DFT results

Crystal  Symmetry  Theory  Result
VSiP  #12  DFT-r2SCAN  elastic stiffness C11 454 GPa; elastic stiffness C12 68.4 GPa; elastic stiffness C13 53.8 GPa; elastic stiffness C22 378 GPa; elastic stiffness C23 75.9 GPa; elastic stiffness C33 393 GPa
Ba6RhPt2  #58  DFT-r2SCAN  elastic stiffness C11 28.9 GPa; elastic stiffness C12 11.9 GPa; elastic stiffness C13 13.4 GPa; elastic stiffness C22 39.7 GPa; elastic stiffness C23 15.7 GPa; elastic stiffness C33 36.8 GPa
Sr9Co2Mn5O21  #15  r2SCAN+U  elastic stiffness C44 50.3 GPa; elastic stiffness C55 47.9 GPa; elastic stiffness C66 61.3 GPa; elastic stiffness C15 1.4 GPa; elastic stiffness C25 -1.9 GPa; elastic stiffness C35 -0.1 GPa
CaLaMgNbO6  Cm  DFT-r2SCAN  elastic stiffness C44 68.5 GPa; elastic stiffness C55 83.9 GPa; elastic stiffness C66 73.6 GPa; elastic stiffness C15 -19.7 GPa; elastic stiffness C25 -7.0 GPa; elastic stiffness C35 -18.9 GPa
Cu2Ga2Te3Se  #5  r2SCAN+rVV10  elastic stiffness C44 39.1 GPa; elastic stiffness C55 26.1 GPa; elastic stiffness C66 40.1 GPa; elastic stiffness C15 -10.4 GPa; elastic stiffness C25 0.5 GPa; elastic stiffness C35 9.6 GPa
LaCrO4  #141  r2SCAN+U  elastic stiffness C11 196 GPa; elastic stiffness C12 29.1 GPa; elastic stiffness C13 79.0 GPa; elastic stiffness C33 307 GPa; elastic stiffness C44 34.4 GPa; elastic stiffness C66 5.9 GPa
C8H12O2  P21  r2SCAN+rVV10  elastic stiffness C46 4.2 GPa
Y2Ru3IrGe4  #115  DFT-r2SCAN  elastic stiffness C11 250 GPa; elastic stiffness C12 112 GPa; elastic stiffness C13 99.9 GPa; elastic stiffness C33 237 GPa; elastic stiffness C44 66.1 GPa; elastic stiffness C66 100 GPa
La5Ni2Sn  #140  DFT-r2SCAN  elastic stiffness C11 57.1 GPa; elastic stiffness C12 53.2 GPa; elastic stiffness C13 34.0 GPa; elastic stiffness C33 67.7 GPa; elastic stiffness C44 3.5 GPa; elastic stiffness C66 13.6 GPa
spinel Na2WO4  -  DFT-r2SCAN  elastic stiffness C11 113 GPa; elastic stiffness C12 34.0 GPa; elastic stiffness C44 30.7 GPa
ThCoGa4  #63  DFT-r2SCAN  elastic stiffness C11 193 GPa; elastic stiffness C12 55.3 GPa; elastic stiffness C13 96.1 GPa; elastic stiffness C22 187 GPa; elastic stiffness C23 62.9 GPa; elastic stiffness C33 174 GPa
Ca2NiRhSn4  Amm2  DFT-r2SCAN  elastic stiffness C11 110 GPa; elastic stiffness C12 77.3 GPa; elastic stiffness C13 36.3 GPa; elastic stiffness C22 135 GPa; elastic stiffness C23 40.9 GPa; elastic stiffness C33 93.6 GPa
CaSb2  #11  r2SCAN+rVV10  elastic stiffness C11 64.3 GPa; elastic stiffness C12 34.7 GPa; elastic stiffness C13 14.7 GPa; elastic stiffness C22 77.2 GPa; elastic stiffness C23 28.7 GPa; elastic stiffness C33 57.9 GPa
IrPdZn6  #25  DFT-r2SCAN  elastic stiffness C44 29.6 GPa; elastic stiffness C55 55.0 GPa; elastic stiffness C66 34.3 GPa
Tb2MgGe2  P4/mbm  DFT-r2SCAN  elastic stiffness C11 134 GPa; elastic stiffness C12 44.2 GPa; elastic stiffness C13 52.4 GPa; elastic stiffness C33 144 GPa; elastic stiffness C44 80.7 GPa; elastic stiffness C66 70.4 GPa
CaScNi2Si4  Amm2  DFT-r2SCAN  elastic stiffness C11 229 GPa; elastic stiffness C12 51.2 GPa; elastic stiffness C13 110 GPa; elastic stiffness C22 172 GPa; elastic stiffness C23 82.0 GPa; elastic stiffness C33 197 GPa
hexagonal Laves phase ReBe2  -  DFT-r2SCAN  elastic stiffness C11 508 GPa; elastic stiffness C12 119 GPa; elastic stiffness C13 133 GPa; elastic stiffness C33 506 GPa; elastic stiffness C44 190 GPa
C4H10Cl2FeN2  C2/c  r2SCAN+rVV10  elastic stiffness C44 12.6 GPa; elastic stiffness C55 19.3 GPa; elastic stiffness C66 11.2 GPa; elastic stiffness C15 6.6 GPa; elastic stiffness C25 6.7 GPa; elastic stiffness C35 9.1 GPa
La4N3F  Cmmm  DFT-r2SCAN  elastic stiffness C44 50.7 GPa; elastic stiffness C55 75.5 GPa; elastic stiffness C66 48.8 GPa
KAsF6  #148  DFT-r2SCAN  elastic stiffness C11 39.7 GPa; elastic stiffness C12 13.4 GPa; elastic stiffness C13 9.5 GPa; elastic stiffness C33 44.5 GPa; elastic stiffness C44 8.7 GPa; elastic stiffness C14 3.1 GPa
Bi2Pd3RhO8  #2  DFT-r2SCAN  elastic stiffness C44 69.9 GPa; elastic stiffness C55 59.1 GPa; elastic stiffness C66 54.2 GPa; elastic stiffness C14 15.0 GPa; elastic stiffness C15 -14.0 GPa; elastic stiffness C16 4.1 GPa
BaMo2TeO9  P21  DFT-r2SCAN  elastic stiffness C11 78.0 GPa; elastic stiffness C12 32.4 GPa; elastic stiffness C13 31.8 GPa; elastic stiffness C22 116 GPa; elastic stiffness C23 47.0 GPa; elastic stiffness C33 110 GPa
ScPtCu2  #139  DFT-r2SCAN  elastic stiffness C11 216 GPa; elastic stiffness C12 131 GPa; elastic stiffness C13 122 GPa; elastic stiffness C33 192 GPa; elastic stiffness C44 85.5 GPa; elastic stiffness C66 28.7 GPa
triclinic EuBO3  -  DFT-r2SCAN  elastic stiffness C24 -6.5 GPa; elastic stiffness C25 -13.7 GPa; elastic stiffness C26 -43.8 GPa; elastic stiffness C34 -27.7 GPa; elastic stiffness C35 -44.5 GPa; elastic stiffness C36 6.5 GPa